1. Hf2VWC4 [C2/m, No. 12], on the lattice of Hf2NbWC4: PBEsol density of states within about 0.2 eV of the Fermi level 0.379 states/eV per atom
2. Ru2Ga2Ge [P-3m1, No. 164]: SG4 density of states within about 0.2 eV of the Fermi level 0.506 states/eV per atom
3. Ti2Ni4ZnAl [P-3m1, No. 164], -1.2% uniaxial strain along [1-100]: PBEsol density of states within about 0.2 eV of the Fermi level 0.792 states/eV per atom, energy relative to the unstrained cell 1.071 meV/atom, uniaxial stress, positive in tension -2.222 GPa
4. Fe3Al2Si [P-3m1, No. 164], +2% biaxial strain in the (0001) plane, other dimensions held: r2SCAN+SOC (remark: doubtful) density of states within about 0.2 eV of the Fermi level 0.813 states/eV per atom, largest spin moment on one atom 0.933 μB, largest orbital moment on one atom, in size 0.038 μB
5. Hf4Al3 [P6/mmm, No. 191], +3% biaxial strain in the (0001) plane: r²SCAN density of states within about 0.2 eV of the Fermi level 0.365 states/eV per atom, energy relative to the unstrained cell 28.98 meV/atom, mean in-plane stress, positive in tension 7.735 GPa
6. CrMoN2 [P4/mmm, No. 123], at 3 GPa: PBEsol+SOC density of states within about 0.2 eV of the Fermi level 0.734 states/eV per atom, largest spin moment on one atom 2.235 μB, largest orbital moment on one atom, in size 0.035 μB
7. Co2Ni2GeSi [P4mm, No. 99]: PBEsol density of states within about 0.2 eV of the Fermi level 1.179 states/eV per atom, spin polarisation near the Fermi level -37.51 %, shear modulus (Hill average) 49.76 GPa, Young's modulus (Hill average) 138.1 GPa, elastic constant C11 231.7 GPa, elastic constant C12 200.9 GPa
8. Ni4Sn3Bi [Cm, No. 8]: WC density of states within about 0.2 eV of the Fermi level 0.495 states/eV per atom
9. Ta2Mn4GeSi [P4/mmm, No. 123], on the lattice of V2Mn4GeSi: PBEsol+SOC density of states within about 0.2 eV of the Fermi level 0.830 states/eV per atom
10. Ge3C2 [I-4m2, No. 119]: MS-B86bl density of states within about 0.2 eV of the Fermi level 0.262 states/eV per atom
11. MnP-type ZrTe, at 1 GPa: MS-PBEl density of states within about 0.2 eV of the Fermi level 0.396 states/eV per atom
12. YHfNi2 [P4/mmm, No. 123], on the lattice of YHfIr2: revTPSS density of states within about 0.2 eV of the Fermi level 0.725 states/eV per atom, mean Fermi velocity 3.891 10⁵ m/s
13. La4Ru4AlGa [C2, No. 5], +1.2% biaxial strain in the (100) plane: AM05 density of states within about 0.2 eV of the Fermi level 0.500 states/eV per atom
14. La2AsBi [P4/mmm, No. 123]: r²SCAN density of states within about 0.2 eV of the Fermi level 0.055 states/eV per atom, shear modulus (Hill average) 36.11 GPa, Young's modulus (Hill average) 90.04 GPa, elastic constant C11 104.8 GPa, elastic constant C12 53.29 GPa, elastic constant C13 19.64 GPa
15. PtTaF6 [C2/m, No. 12], -3.6% biaxial strain in the (100) plane: r2SCAN+rVV10 density of states within about 0.2 eV of the Fermi level 0.492 states/eV per atom
16. Nb3TaRu4 [P4/mmm, No. 123]: LDA (VWN) density of states within about 0.2 eV of the Fermi level 0.901 states/eV per atom
17. Mn5Fe [Cm, No. 8], +1.6% biaxial strain in the (100) plane, other dimensions held: r²SCAN density of states within about 0.2 eV of the Fermi level 1.222 states/eV per atom, energy relative to the unstrained cell 11.60 meV/atom, mean in-plane stress, positive in tension 10.65 GPa
18. FeCo3Pd [P2_1/m, No. 11]: r²SCAN density of states within about 0.2 eV of the Fermi level 0.704 states/eV per atom, spin polarisation near the Fermi level -56.94 %, largest spin moment on one atom 3.104 μB
19. Pt2Ga [P63/mmc]: PBEsol density of states within about 0.2 eV of the Fermi level 0.324 states/eV per atom
20. CoPt2Cu3 [Pmmm, No. 47]: PBEsol+SOC density of states within about 0.2 eV of the Fermi level 0.735 states/eV per atom, largest spin moment on one atom 1.817 μB, largest orbital moment on one atom, in size 0.069 μB
21. NbSn2S2Se4 [P3m1, No. 156], +2.4% biaxial strain in the (0001) plane, other dimensions held: rev-vdW-DF2 density of states within about 0.2 eV of the Fermi level 0.488 states/eV per atom, energy relative to the unstrained cell 11.71 meV/atom, mean in-plane stress, positive in tension 3.335 GPa
22. MoCr3Al2C2 [P3m1]: HSE06 density of states within about 0.2 eV of the Fermi level 0.328 states/eV per atom
23. TaAg5 [C2/m, No. 12]: r2SCAN+rVV10 density of states within about 0.2 eV of the Fermi level 0.393 states/eV per atom
24. Pd2In3 [P-3m1, No. 164]: vdW-DF2 density of states within about 0.2 eV of the Fermi level 0.318 states/eV per atom
25. V2RhS4Se2 [P3m1, No. 156]: r2SCAN+rVV10 density of states within about 0.2 eV of the Fermi level 0.361 states/eV per atom, spin polarisation near the Fermi level -39.32 %, largest spin moment on one atom 1.035 μB
26. Ni2SnCuIn2 [P-6m2, No. 187]: r2SCAN+rVV10 density of states within about 0.2 eV of the Fermi level 0.546 states/eV per atom
27. Ti2ZnN [P6_3/mmc, No. 194]: r2SCAN-L density of states within about 0.2 eV of the Fermi level 0.538 states/eV per atom
28. Ni2GeSi [P4/nmm, No. 129]: PBEsol density of states within about 0.2 eV of the Fermi level 0.299 states/eV per atom
29. HfTiRuFe [P4mm, No. 99]: LAK density of states within about 0.2 eV of the Fermi level 0.183 states/eV per atom
30. V2MoAl [P4_2/mmc, No. 131]: PBEsol density of states within about 0.2 eV of the Fermi level 1.456 states/eV per atom
31. Sc2CoAl4Ge2 [I4/mmm, No. 139], -3.6% biaxial strain in the (100) plane: AM05 density of states within about 0.2 eV of the Fermi level 0.283 states/eV per atom
32. Ni2PdAgIn2 [Amm2, No. 38]: r²SCAN density of states within about 0.2 eV of the Fermi level 0.470 states/eV per atom